Simulation summary

IrPtGe2 (space group P21/m), neutral Ge vacancy (6-fold site), 32-atom cell, from the pure elements; HSE (remark: doubtful: it includes the strain energy of another functional's geometry); defect formation energy: 3.32 eV